Calculated properties

Compound & Symmetry & System & Method & Remark & Result \\
\hline
anatase titanium dioxide & - & N-on-O substitution, M$_{tot}$ = 1 μ_B at q = +2, M$_{tot}$ = 0 μ_B at q = +1, metastable state at q = +1 & HISS & one charge is never the lowest (negative U); it has rearranged away from the named sites; a lower electronic state was found; such values missed their lab check & Franck–Condon shift d$_{FC}$ in charge state +2, from the geometry of charge state +1 1.50 eV; Franck–Condon shift d$_{FC}$ in charge state +1, from the geometry of charge state +2 1.46 eV \\
wurtzite AlN & P63mc & Ca on Al's site next to interstitial H, charge -1, spin 1/2, about Cs symmetry, nucleus: Al with 4 N at 1.85 to 1.94 Å and 1 H at 2.00 Å, 2.0 Å from the atom with the most spin, mean of 2 alike & hybrid DFT (HSE06) & this charge is never the stable one; the isotropic part lacks core polarization & isotropic component of the aluminum-27 hyperfine interaction -10.0 MHz; ²⁷Al dipolar hyperfine coupling b (A$_∥$ = a$_{iso}$ + 2b) 0.97 MHz \\
Pt(111) (clean surface) & - & O atom (bonded to C, and to Pt of the surface; accepting an H bond from O) of intact adsorbed acetylacetone (enol), adsorbed at a surface density of 0.94 × 10¹⁴ per cm² & PBEsol ΔSCF on r2SCAN+rVV10 geometries & not checked against measurements & core-level O 1s binding-energy shift (relative to O bonded to C in gaseous Hacac, after adding the adsorbate-free surface's work function) -1.07 eV \\
α-cristobalite SiO2(101) with 4.9 single silanols per nm² & - & reaction Y-O-H* + SiMe3(NMe2) → Y-O-SiMe3* + HNMe2 (next cycle's ligand exchange; following O-H* + YCp3 → O-Y(C5H5)2* + CpH and then O-Y(C5H5)2* + H2O → O-Y(C5H5)(OH)* + CpH and then O-Y(C5H5)(OH)* + H2O → O-Y(OH)2* + CpH; the grafted Y is bonded to three O and one OH of the surface), 1.63 nm² cell & r2SCAN+rVV10 & a surface group had already gained or lost an atom, unlike in the equation; the reference surface relaxed to a lower form; the starting fragment isn't quite the equation's & highest occupied level of the slab relative to the vacuum level before the reaction -6.70 eV; slab ε$_{LUMO}$ referenced to the vacuum level (before reaction) -1.49 eV; E$_{HOMO}$ (slab, vs. vacuum, after reaction, any gas product removed) -6.65 eV; E$_{LUMO}$ of the reacted slab vs. vacuum (any gas-phase product removed) -1.36 eV \\
O/Ag(100) with 18.1 O atoms nm⁻² adsorbed on the originally clean surface & - & removal of one surface atom as Ag(g), simulation cell with a 1.33 nm² cross-section parallel to the surface & rev-vdW-DF2//r2SCAN+rVV10 & not checked against measurements; a rebuilt layer, which a real surface needn't reach; an upper bound; the slab may be too thin & lowest removal energy found among the sites, with any ligands supplied by the surface 2.71 eV \\
Ni(acac)2 adsorbed on Al/Ni-terminated NiAl(110) precovered with 3.0 C2H5 per nm² & - & 1.64 nm² cell, acac: acetylacetonate & rev-vdW-DF2 & this method missed its lab check on clean surfaces & adsorption energy ΔE$_{ads}$ (exothermic negative) -1.88 eV; coverage-induced change in adsorption energy from the clean surface (positive if weaker) -0.11 eV \\
interstitial Si near the interface of SiO2 on Si(001) (model 3) & - & 2.3 Å into the amorphous SiO2 from interface 1, bonded to 2 O + 2 Si at charge +2, bonded to 3 Si at charge -2 & hybrid DFT (HSE06) & one site in one model; one charge is only metastable; includes a wider rearrangement of the stack; the defect moves or rebonds away from this site; not converged with the cell's size; its depth differs with its charge; this method missed its lab check & Fermi energy relative to the Si VBM at which charge states +2 and 0 are equally stable -0.74 eV; E$_{CBM}$(Si) − ε(+2/0) 1.87 eV; +2/0 trap level above the valence band edge of amorphous SiO$_2$ 2.71 eV; CTL (+2/0) depth below the a-SiO$_2$ CBM 4.77 eV; Fermi energy relative to the Si VBM at which charge states +1 and 0 are equally stable -1.62 eV; E$_{CBM}$(Si) − ε(+1/0) 2.74 eV \\
amorphous In-Zn oxide (In:Zn = 1:5) & - & O atom (bonded to 4 Zn; 3.85 Å from the defect) at interstitial H (charge -1; as a hydroxyl; nearest metals Zn at 2.3 Å, Zn at 2.3 Å, Zn at 2.5 Å, Zn at 2.5 Å and In at 2.6 Å) & LAK on r2SCAN geometries & such values missed their lab check; a learned potential made the glass; it may ionize in a larger cell; metals trap two of the electrons, and in HSE06 such forms are almost never as stable as charge +1 & ¹⁷O C_Q 4.11 MHz \\